formula & symmetry & theory & result \\
\hline
LaPt3B & #74 & r²SCAN & interband imaginary permittivity ε″ at 0.5 eV 59; interband imaginary permittivity ε″ at 0.75 eV 40; interband imaginary permittivity ε″ at 1 eV 31; interband imaginary permittivity ε″ at 1.25 eV 32; interband imaginary permittivity ε″ at 1.5 eV 24; interband imaginary permittivity ε″ at 2 eV 18 \\
Ca2Pd5Cu5 & #47 & r²SCAN & ⟨V_Bader⟩(Ca) 13.2 Å^3; ⟨V_Bader⟩(Pd) 18.9 Å^3; ⟨V_Bader⟩(Cu) 14.7 Å^3 \\
HfZrPdZn & #99 & r²SCAN & Hf 5d partial density of states at the Fermi level per eV per Hf atom 0.86; Zr 4d partial density of states at the Fermi level per eV per Zr atom 1.10; Pd 4d partial density of states at the Fermi level per eV per Pd atom 0.27; Zn 3d partial density of states at the Fermi level per eV per Zn atom 0.012 \\
GdBi3O4Cl4 & #25 & HSE06 & calculated band-gap energy 3.80 eV \\
PtAg2Au5 & Pbam & r²SCAN & closest Ag–Au contact distance 2.85 Å; closest Pt–Au contact distance 2.85 Å \\
NaTl2HoI6 & R3 & r2SCAN+rVV10 & energy spacing of the two uppermost valence bands 0.08 eV \\
Cs3K2CuSb2 & #166 & r2SCAN+rVV10 & number of 5s electrons per antimony atom in filled states 1.7; centroid of the occupied Sb 5s PDOS (E_VBM = 0) -7.80 eV; number of 5p electrons per antimony atom in filled states 4.7; centroid of the occupied Sb 5p PDOS (E_VBM = 0) -0.84 eV \\
Hf4Mn2In5 & #10 & r²SCAN & modulus of elasticity in shear 55.3 GPa; elastic modulus (E) 138 GPa; Poisson's ratio σ 0.25; mass per unit volume 10.2 g/cc; hydrostatic bulk modulus 91.0 GPa; elastic anisotropy index Aᵁ 0.49 \\